First-principles data

crystal & symmetry & system & theory & remark & result & expt. \\
\hline
Ba₂CrMnO₆ & No. 164 & (0001) in-plane biaxial strain of -1% & GGA-PBE & - & density of states within about 0.2 eV of the Fermi level 0.447 states/eV per atom; spin polarisation near the Fermi level 77.32 %; largest spin moment on one atom 2.248 μB; energy relative to the unstrained cell 1.935 meV/atom; mean in-plane stress, positive in tension -2.104 GPa & - \\
ZrSnSe4 & C2/m & -1% uniaxial strain along [001] & r²SCAN+D3(BJ) & doubtful & density of states within about 0.2 eV of the Fermi level 0.138 states/eV per atom & - \\
LiOsCa₂O₆ & No. 225 & - & r²SCAN & - & density of states within about 0.2 eV of the Fermi level 0.414 states/eV per atom & - \\
AuBiH₄ & No. 65 & - & rev-vdW-DF2 & - & density of states within about 0.2 eV of the Fermi level 0.250 states/eV per atom & - \\
In₂AlN₂Sb & No. 44 & - & r²SCAN & - & density of states within about 0.2 eV of the Fermi level 0.171 states/eV per atom & - \\
AgMo₃ & No. 65 & - & r²SCAN & - & density of states within about 0.2 eV of the Fermi level 0.636 states/eV per atom; mean Fermi velocity 5.898 10⁵ m/s & - \\
FeI₂ & - & atomically thin sheet, uniaxial strain of -2% parallel to the shortest primitive vector & GGA-PBEsol & - & density of states within about 0.2 eV of the Fermi level 1.122 states/eV per atom; spin polarisation near the Fermi level -95.42 %; largest spin moment on one atom 3.351 μB; energy relative to the unstrained cell 2.141 meV/atom; uniaxial stress, positive in tension -0.789 N/m & - \\
FeTaSe₄ & - & atomically thin sheet, uniaxial strain of +1.2% parallel to the shortest primitive vector & GGA-PBE & - & density of states within about 0.2 eV of the Fermi level 0.287 states/eV per atom; energy relative to the unstrained cell 1.236 meV/atom; uniaxial stress, positive in tension 1.012 N/m & - \\
CoPtNi₂Si₄ & No. 6 & - & WC & - & density of states within about 0.2 eV of the Fermi level 0.267 states/eV per atom & - \\
Ca2TiNbO6 & P4/mmm & - & GGA-PBEsol & - & density of states within about 0.2 eV of the Fermi level 0.188 states/eV per atom & - \\
Y₃PbC & No. 221 & - & SCAN & - & density of states within about 0.2 eV of the Fermi level 0.457 states/eV per atom & - \\
TaVS5 & I4mm & - & GGA-PBEsol & - & density of states within about 0.2 eV of the Fermi level 0.600 states/eV per atom & - \\
AgCuAl2 & Cm & +1.6% uniaxial strain along [001], other dimensions held & r²SCAN & - & density of states within about 0.2 eV of the Fermi level 0.310 states/eV per atom; mean Fermi velocity 10.27 10⁵ m/s & - \\
Ti & No. 225 & - & revPBE & - & density of states within about 0.2 eV of the Fermi level 1.765 states/eV per atom; mean Fermi velocity 3.258 10⁵ m/s; shear modulus (Hill average) 37.23 GPa; Young's modulus (Hill average) 99.87 GPa; elastic constant C11 129.9 GPa; elastic constant C12 92.40 GPa & Ti (P63/mmc): Young's modulus 110 GPa (approximate); Ti (alpha, hcp, P63/mmc): shear modulus 44 GPa (commercially pure) \\
TiTaCr₂N₄ & No. 10 & pressure: 2.5 GPa & MS2 & doubtful & density of states within about 0.2 eV of the Fermi level 0.314 states/eV per atom; spin polarisation near the Fermi level -38.00 %; largest spin moment on one atom 2.279 μB & - \\
BaCo2CN & Fmmm & -1.5% biaxial strain in the (001) plane & LDA & - & density of states within about 0.2 eV of the Fermi level 0.542 states/eV per atom & - \\
K₂MoCl₃Br₃ & No. 160 & - & GGA-PBE & - & density of states within about 0.2 eV of the Fermi level 0.621 states/eV per atom; spin polarisation near the Fermi level 100 %; largest spin moment on one atom 1.631 μB & - \\
Zr2TiPdSi4 & Pm & +1.5% uniaxial strain along [001] & SCAN & - & density of states within about 0.2 eV of the Fermi level 0.374 states/eV per atom & - \\
AuCu₂ & No. 139 & +1% strain along [110], no Poisson relaxation & WC & - & density of states within about 0.2 eV of the Fermi level 0.303 states/eV per atom; mean Fermi velocity 10.25 10⁵ m/s & - \\
InPb & No. 221 & - & SCAN & - & density of states within about 0.2 eV of the Fermi level 0.478 states/eV per atom; mean Fermi velocity 13.40 10⁵ m/s & - \\
Hf2SnC MAX phase & P63/mmc & - & GGA-PBE & - & density of states within about 0.2 eV of the Fermi level 0.375 states/eV per atom & - \\
BaAl₄ & No. 139 & (100) in-plane biaxial strain of -1.5% & GGA-PBE & - & density of states within about 0.2 eV of the Fermi level 0.269 states/eV per atom; energy relative to the unstrained cell 3.711 meV/atom; mean in-plane stress, positive in tension -1.710 GPa & - \\
bunsenite (NiO) & - & (110) in-plane biaxial strain of -0.8% & GGA-PBE & not the ground state & density of states within about 0.2 eV of the Fermi level 0.549 states/eV per atom; mean Fermi velocity 2.911 10⁵ m/s; spin polarisation near the Fermi level 8.94 %; largest spin moment on one atom 1.458 μB & unstrained NiO (rock salt, Fm-3m): ordered moment 1.8 μB (for Ni, approximate) \\
WO₂Cl & No. 123 & - & LDA & - & density of states within about 0.2 eV of the Fermi level 0.332 states/eV per atom; mean Fermi velocity 6.465 10⁵ m/s & - \\